Computed values

SevenNet-0 (machine-learned potential) run on Al2Rh3Ba (P6/mmm, no. 191) finished: lowest optical-branch frequency at the BZ center (negative for an imaginary mode) = 44.67 1/cm
r²SCAN run on MgV2S4 (C2/m) (remark: doubtful: a missing or small moment may come from starting with too little spin, or none) finished: calculated density = 3.641 g/cm³, average nearest-neighbor distance ⟨d_NN⟩ = 2.391 angstrom, lattice constant a = 13.15 angstrom, unit-cell parameter b = 3.318 angstrom, c-axis length = 5.793 angstrom, lattice angle β of the conventional cell = 113.4 °
MACE-MPA-0 (machine-learned potential) run on SnCuAgZr (F-43m, no. 216) finished: K_0 = 103 GPa
HSE run on CuRhZn2 (P4mm, no. 99) (remark: doubtful: it includes the strain energy of another functional's geometry) finished: ΔH_f = -0.22 eV/atom
GGA-PBEsol run on ordered Sc0.25In0.25Al0.5N (P-4m2, no. 115), +2.4% biaxial strain in the (100) plane, other dimensions held finished: energy relative to the unstrained structure = 16.85 meV/atom, mean in-plane normal stress in the tension-positive convention = 8.742 GPa
GGA-PBEsol run on SrTiPt2Ga (I-4m2) finished: ΔH_f = -0.79 eV/atom
PBEsol+D3(BJ) run on La3O2S (P-3m1), on the lattice of La3N2S finished: electronic density of states near the Fermi level (within about 0.2 eV) = 0.445 states/eV per atom
GGA-PBEsol run on Sc2CuAgSe4 (I-42m, no. 121), +1.5% uniaxial strain along [001] finished: calculated smallest direct gap = 1.313 eV
r²SCAN run on TiAg2Li2S4 (C222, no. 21) finished: lowest optical-branch frequency at the BZ center (negative for an imaginary mode) = -155.7 1/cm, one-third of the trace of the high-frequency dielectric tensor = 4.492, n_avg (long-wavelength limit, mean over directions) = 2.119
rMS-RPBEl run on NbW4Mo (P3m1) finished: atomic volume = 16.1 Å3/atom
PET-OMat-S (machine-learned potential) run on AlNiSc2 (P4/mmm, no. 123) finished: ΔH_f = -0.49 eV/atom
BEEF-vdW run on Sc2PdZn (P4/mmm) finished: electronic density of states near the Fermi level (within about 0.4 eV) = 0.787 states/eV per atom